Computed values

Within HSE06 hybrid DFT, a N–vacancy defect pair (NO–VO) in hexagonal La$_{2}$O$_{3}$ (charge 0, spin 1/2, on the O site with 6 La at a mean 2.73 Å and the O site with 4 La at a mean 2.39 Å, about Cs symmetry, nucleus: La with 1 N at 2.33 Å and 5 O at 2.33 to 2.84 Å, 4.09 Å from the atom with the most spin, mean of 2 alike) (remark: the isotropic part lacks core polarization) is found to have a principal ¹³⁹La hyperfine coupling of smallest magnitude of 89.3 MHz, an intermediate-magnitude principal value of the ¹³⁹La hyperfine tensor of 90.6 MHz and a largest-magnitude principal value of the HFC tensor A(¹³⁹La) of 145 MHz.